| crystal | space group | case | theory | boron-11 quadrupole coupling constant (QCC) [MHz] | nuclear quadrupole coupling asymmetry η | integrated spin magnetization in the atom's Voronoi volume [electrons] | PAW-sphere s spin population of the atom [electrons] | p-projected spin magnetization within the atom's PAW sphere [electrons] |
|---|---|---|---|---|---|---|---|---|
| h-BN | No. 194 | C_{B}–N_{B} center, at the measured lattice, charge 0, spin 1/2, about C1 symmetry, nucleus: B with 3 N at 1.46 to 1.48 Å, 2.5 Å from the atom with the most spin | HSE06 hybrid DFT | 3.29 | 0.10 | 0.046 | 0.004 | 0.025 |